Simulation summary

tetragonal Sr2GeO4 (strontium orthogermanate) (space group I4/mmm), +1.5% biaxial strain in the (001) plane, other dimensions held by r2SCAN -> average nearest-neighbor distance ⟨d_NN⟩ 2.089 Å, distance from germanium to the closest atom in its first coordination shell 1.894 Å, longest Ge–neighbour distance in the first coordination sphere 1.949 Å
monoclinic MgZn5S2Se4 (space group Cm), -1.5% uniaxial strain along [001], other dimensions held by r2SCAN -> average nearest-neighbor distance ⟨d_NN⟩ 2.389 Å, distance from selenium to the closest atom in its first coordination shell 2.428 Å, longest Se–neighbour distance in the first coordination sphere 2.548 Å
trigonal SiGe4C (space group P3m1), +2.25% uniaxial strain along [1-100], other dimensions held by r2SCAN -> average nearest-neighbor distance ⟨d_NN⟩ 2.216 Å, distance from carbon to the closest atom in its first coordination shell 1.990 Å, longest C–neighbour distance in the first coordination sphere 2.311 Å
rhombohedral YSc5AlN7 (space group R3m), -3% uniaxial strain along [1-100], other dimensions held by r2SCAN -> average nearest-neighbor distance ⟨d_NN⟩ 2.187 Å, distance from aluminum to the closest atom in its first coordination shell 2.074 Å, longest Al–neighbour distance in the first coordination sphere 2.155 Å
monoclinic Al4BAs3Sb2 (space group Cm), on the lattice of Ga4BAs3Sb2 by r2SCAN -> average nearest-neighbor distance ⟨d_NN⟩ 2.351 Å, mean distance between the aluminum site and the 4 closest atoms 2.509 Å
orthorhombic Y2ScInN4 (space group Cmmm), +2.4% biaxial strain in the (001) plane, other dimensions held by r2SCAN -> average nearest-neighbor distance ⟨d_NN⟩ 2.365 Å, distance from nitrogen to the closest atom in its first coordination shell 2.305 Å, longest N–neighbour distance in the first coordination sphere 2.570 Å
tetragonal YRu2P2 (space group I4/mmm), +3.38% shear strain between [100] and [001] by r2SCAN -> average nearest-neighbor distance ⟨d_NN⟩ 2.475 Å, distance from phosphorus to the closest atom in its first coordination shell 2.330 Å, longest P–neighbour distance in the first coordination sphere 2.416 Å
rhombohedral Ta2C (tantalum hemicarbide) (space group R-3m), on the lattice of Hf2C by r2SCAN -> average nearest-neighbor distance ⟨d_NN⟩ 2.251 Å, mean distance between the tantalum site and the 3 closest atoms 2.251 Å
Cd5SeTe4 (space group R3m), on the lattice of Hg5SeTe4 by r2SCAN -> average nearest-neighbor distance ⟨d_NN⟩ 2.792 Å, mean distance between the cadmium site and the 4 closest atoms 2.815 Å
Ag2HgSiSe4 (space group Pmn21), on the lattice of Ag2HgSiS4 by r2SCAN -> average nearest-neighbor distance ⟨d_NN⟩ 2.351 Å, mean first-shell distance at the Se site 2.246 Å
tetragonal CdTi2Mo (space group P4/mmm), on the lattice of MgTi2Mo by PBEsol -> average nearest-neighbor distance ⟨d_NN⟩ 2.755 Å, mean distance between the cadmium site and the 14 closest atoms 3.097 Å
sphalerite-type cadmium telluride, +1.5% shear strain between [110] and [001] by r2SCAN -> average nearest-neighbor distance ⟨d_NN⟩ 2.836 Å, distance from tellurium to the closest atom in its first coordination shell 2.836 Å, longest Te–neighbour distance in the first coordination sphere 2.844 Å